Calculated properties

We ran DFT-PBEsol on the (001) surface of HgCd2 (I4/mmm) (8.7 Å film) and found that its surface energy is 0.76 J/m2. When ClCuIn2Se3(010) surface (Cm, #8) (6.1 Å thin film) is calculated with DFT (LDA) (remark: doubtful: it includes the strain energy of another functional's geometry), the surface energy is 0.59 J/m2. We ran DFT-HSE06 on the (100) surface plane of strontium iridium germanide SrIrGe3 (I4mm, #107) (13.3 Å thin film) (remark: doubtful: it includes the strain energy of another functional's geometry) and found that its surface energy is 0.96 J/m2. When the (100) surface plane of strontium nickel phosphide SrNi2P2 (I4/mmm, #139) (15.6 Å thin film) is calculated with HISS (remark: doubtful: it includes the strain energy of another functional's geometry), the surface energy is 1.02 J/m2. We ran DFT-PBEsol on the (10-10) surface plane of Ta-Mo compound TaMo7 (R-3m, #166) (3.9 Å thin film) and found that its surface energy is 3.26 J/m2. When ordered TiIn0.8Al0.2(101) surface (P4/mmm, #123) (11.6 Å thin film) is calculated with r²SCAN+SOC (remark: doubtful: it includes the strain energy of another functional's geometry), the surface energy is 1.69 J/m2. When the (11-20) surface plane of potassium scandium sulfide KScS2 (R-3m, #166) (5.7 Å thin film) is calculated with DFT-r2SCAN, the surface energy is 0.74 J/m2. We ran SevenNet-l3i5 (machine-learned potential) on the (110) surface plane of Sc-Pd-In compound Sc4PdIn3 (P4/mmm, #123) (11.6 Å thin film) and found that its surface energy is 0.75 J/m2. When the (100) surface of Pd4Au3Al (I4/mmm) (10.2 Å film) is calculated with DFT-PBEsol, the surface energy is 1.57 J/m2. We ran DFT-PBEsol on the (11-20) surface plane of titanium vanadium nickel silicide TiV2NiSi2 (R-3m, #166) (7.4 Å thin film) and found that its surface energy is 1.49 J/m2. We ran SG4 on the (100) surface of Sr5Zn2 (C2/c) (9.1 Å film) (remark: doubtful: it includes the strain energy of another functional's geometry) and found that its surface energy is 0.48 J/m2. We ran DFT-HSE06 on ordered Ga0.7Al0.3(100) surface (C2/m, #12) (14.8 Å thin film) (remark: doubtful: it includes the strain energy of another functional's geometry) and found that its surface energy is 0.69 J/m2. When Cr (bcc, Im-3m) is measured, the mean surface energy is 2.2 J/m². When bcc Cr(311) surface (8.9 Å thin film) is calculated with MACE-MPA-0 (machine-learned potential), the surface energy is 3.69 J/m2. When the (001) surface plane of Ag-In-Bi compound AgInBi (Immm, #71) (5.9 Å thin film) is calculated with r²SCAN+SOC (remark: doubtful: it includes the strain energy of another functional's geometry), the surface energy is 0.55 J/m2. When AsAuTe(010) surface (Cm, #8) (4.0 Å thin film) is calculated with DFT-r2SCAN (remark: doubtful: it includes the strain energy of another functional's geometry), the surface energy is 0.28 J/m2. When the (100) surface of MgHg2Te3 (Cmc21) (20.6 Å film) is calculated with DFT (LDA) (remark: doubtful: it includes the strain energy of another functional's geometry), the surface energy is 0.21 J/m2.